r²SCAN + harmonic transition-state theory gives a Si dangling bond (backed by two Si and one Ge, a model of the Pb1 centre) near the interface of SiO2 on Si0.75Ge0.25(001) strained to Si (1.0 Å into the Si0.75Ge0.25 from interface 1, total charge 0, reaction: Si-Cl + H2O → Si-OH + HCl) (remark: one path at one site in one model; an end point may not be fully relaxed; only H's modes are counted, with one too many at the saddle; no tunnelling; not checked against measurements) a kinetic isotope effect on the forward rate, hydrogen over deuterium (at 125 °C) of 1.0, a kinetic isotope effect on the forward rate, hydrogen over deuterium (at 400 °C) of 1.0, a kinetic isotope effect on the reverse rate, hydrogen over deuterium (at 125 °C) of 0.4 and a kinetic isotope effect on the reverse rate, hydrogen over deuterium (at 400 °C) of 0.6.

r²SCAN + harmonic transition-state theory gives a Ge dangling bond (backed by two Ge and one O) near the interface of Al2O3 on Ge(001) (0.9 Å into the Ge from interface 1, the upper (001) face of Ge against Al2O3, total charge 0, reaction: Ge-H → bare Ge + H in a nearby bond) (remark: one path at one site in one model; the bonds that change differ from those named; only H's modes are counted; no tunnelling; not checked against measurements) a kinetic isotope effect on the forward rate, hydrogen over deuterium (at 125 °C) of 1.9, a kinetic isotope effect on the forward rate, hydrogen over deuterium (at 400 °C) of 1.6, a kinetic isotope effect on the reverse rate, hydrogen over deuterium (at 125 °C) of 1.7 and a kinetic isotope effect on the reverse rate, hydrogen over deuterium (at 400 °C) of 1.6.